First-principles data

Q: What does LAK ΔSCF on r²SCAN geometries give for a-InZnO (In:Zn = 1:3) (defect-free) (remark: such values missed their lab check; a learned potential made the glass)?
A: The change in mean BE difference (O 1s minus In 3d) relative to crystalline In₂O₃, 7-sample quench average is -0.02 eV, the ΔΔE_B(O 1s − In 3d), atom-averaged, relative to crystalline In₂O₃, lowest of 7 quenched samples is -0.12 eV, the Δ(mean ΔBE O 1s − In 3d) vs crystalline In₂O₃, highest among 7 quenched samples is 0.04 eV, the spread (1 SD) of the change in the mean O 1s − In 3d core-level binding energy separation among 7 quenched structures is 0.05 eV, the change in mean BE difference (O 1s minus Zn 2p) relative to crystalline ZnO, 7-sample quench average is -0.50 eV and the ΔΔE_B(O 1s − Zn 2p), atom-averaged, relative to crystalline ZnO, lowest of 7 quenched samples is -0.60 eV.